Simulation summary

We ran r2SCAN+rVV10 with dielectric-dependent hybrid r2SCAN band edges on an I-42d CuAlTe2 (001)/I-42d CdSnP2 (100) junction, coincidence cell 2 (remark: not checked against measurements) and found that its ΔE_v (CuAlTe2 relative to CdSnP2) is 0.65 eV and its ΔE_c (CuAlTe2 relative to CdSnP2) is 1.59 eV.
When Pmc21 AlInN2(100) [wurtzite (11-20)] on P-4m2 AlInAs2(112) [zincblende (110)] is calculated with r2SCAN+rVV10 with HSE06 band edges, the ΔE_v (AlInN2 relative to AlInAs2) is -1.06 eV and the ΔE_c (AlInN2 relative to AlInAs2) is 0.06 eV.
When a C2/c BiVO4 (010)/I-42d SiO2 (110) junction is calculated with r2SCAN+rVV10 with HSE06 band edges, the ΔE_v (BiVO4 relative to SiO2) is 1.82 eV and the ΔE_c (BiVO4 relative to SiO2) is -2.87 eV.
We ran r2SCAN+rVV10 with HSE06 band edges on a R-3m NaTlO2 (10-14)/Pnma Ca2Si (100) junction and found that its ΔE_v (NaTlO2 relative to Ca2Si) is -2.26 eV and its ΔE_c (NaTlO2 relative to Ca2Si) is -1.11 eV.
When a P42/nmc ZrO2 (001)/R-3m SrCeN2 (10-14) junction is calculated with r2SCAN+rVV10 with HSE06 band edges, the ΔE_v (ZrO2 relative to SrCeN2) is -2.61 eV and the ΔE_c (ZrO2 relative to SrCeN2) is 1.11 eV.
We ran r2SCAN+rVV10 with dielectric-dependent hybrid r2SCAN band edges on a P-4m2 CdZnTe2 (100) [zincblende (110)]/F-43m GaSb (110) junction (remark: not checked against measurements) and found that its ΔE_v (CdZnTe2 relative to GaSb) is -0.86 eV and its ΔE_c (CdZnTe2 relative to GaSb) is 0.37 eV.
When a Pnma Ba3GeO (010)/I-42m Cu2WS4 (001) junction is calculated with r2SCAN+rVV10 with HSE06 band edges, the ΔE_v (Ba3GeO relative to Cu2WS4) is 1.84 eV and the ΔE_c (Ba3GeO relative to Cu2WS4) is 0.12 eV.
When a Pnma SrCaSn (001)/P42/mnm GeO2 (101) junction is calculated with r2SCAN+rVV10 with HSE06 band edges, the ΔE_v (SrCaSn relative to GeO2) is 3.40 eV and the ΔE_c (SrCaSn relative to GeO2) is 0.27 eV.
When a C2/c Nb2O5 (100)/Pnma Sr2Sn (100) junction is calculated with r2SCAN+rVV10 with HSE06 band edges, the ΔE_v (Nb2O5 relative to Sr2Sn) is -4.01 eV and the ΔE_c (Nb2O5 relative to Sr2Sn) is -0.43 eV.
When P-4m2 HgCdTe2(001) [zincblende (100)] on Pnnm RuAs2(101) is calculated with r2SCAN+rVV10 with HSE06 band edges, the ΔE_v (HgCdTe2 relative to RuAs2) is 0.00 eV and the ΔE_c (HgCdTe2 relative to RuAs2) is -0.56 eV.
When an I-42d CaGeN2 (001)/I-42m Cu2ZnGeS4 (001) junction is calculated with r2SCAN+rVV10 with HSE06 band edges, the ΔE_v (CaGeN2 relative to Cu2ZnGeS4) is -0.54 eV and the ΔE_c (CaGeN2 relative to Cu2ZnGeS4) is 1.81 eV.
When a F-43m InSb (100)/P-4m2 CdZnTe2 (001) [zincblende (100)] junction, coincidence cell 4 is calculated with r2SCAN+rVV10 (remark: not checked against measurements), the ΔE_v (InSb relative to CdZnTe2) is 0.35 eV and the ΔE_c (InSb relative to CdZnTe2) is -0.88 eV.